With HSE06 hybrid DFT, we obtain for the BaY4In5 (110) surface in P4/mmm (d_slab = 8.0 Å) (remark: doubtful: it includes the strain energy of another functional's geometry) an E_surf of 0.79 J/m2.